compound & symmetry & functional & in-plane effective mass of holes [m0] & m$_h$* (DOS) [m0] & effective density of states in the valence band at 300 K [cm⁻³] & energy separation to the next valence band of the same spin [eV] & energy distance to the opposite-spin VBM [eV] \\
\hline
CuCrP$_2$Se$_6$ & #5 & r2SCAN+rVV10 & 1.3 & 1.3 & 3.8e+19 & 0.13 & 0.06 \\
FeRe2O8 & C2/m & r2SCAN+U+rVV10 & 3.2 & 11 & 9.4e+20 & 2.41 & 1.65 \\
Cr$_2$SeSBr$_2$ & #25 & r2SCAN+rVV10 & 0.44 & 1.3 & 3.6e+19 & 0.18 & 0.17 \\
EuO(NO$_3$) & #39 & r2SCAN+rVV10 & 1.7 & 2.4 & 9.3e+19 & 0.10 & 0.97 \\
C$_5$H$_{10}$CuO$_6$ & #4 & r2SCAN+rVV10 & 3.1 & 7.7 & 5.3e+20 & 0.00 & 0.22 \\
CoW$_2$Cl$_{10}$ & #9 & r2SCAN+U+rVV10 & 6.1 & 6.2 & 3.9e+20 & 0.00 & 0.91 \\
NaMn$_5$Cl$_{12}$ & #12 & r2SCAN+U+rVV10 & 18 & 8.1 & 5.8e+20 & 0.06 & 1.03 \\
Hg$_3$MoTe$_2$F$_6$ & #12 & r2SCAN+U+rVV10 & 3.9 & 2.4 & 9.2e+19 & 0.08 & 1.22 \\
C14H18CuMo4N10O13 & P-1 & r2SCAN+rVV10 & 42 & 8.4 & 6.1e+20 & 0.00 & 0.05 \\
HgMnBr$_5$ & #2 & r2SCAN+U+rVV10 & 2.0 & 1.6 & 5.2e+19 & 0.04 & 0.12 \\
MgFeBr$_4$ & #12 & r2SCAN+U+rVV10 & 2.8 & 5.3 & 3.1e+20 & 0.00 & 0.04 \\
Co$_3$CrO$_8$ & #12 & r2SCAN+U+rVV10 & 1.7 & 5.7 & 3.4e+20 & 0.04 & 0.33 \\